Simulation summary

Rh6IrPd (P4/mmm) was studied in r2SCAN, where its electric field gradient V_zz at Ir equals -2.28 ×10²¹ V/m², its EFG asymmetry parameter η at the Ir site equals 0.00, its absolute value of eQV_zz/h at the iridium nucleus equals 45.0 MHz and its highest zero-field quadrupole resonance frequency of the Ir nuclei equals 22.5 MHz.
RbHgClF2 (P4/mmm) was studied in r2SCAN, where its electric field gradient V_zz at Hg equals 3.84 ×10²¹ V/m² and its EFG asymmetry parameter η at the Hg site equals 0.00.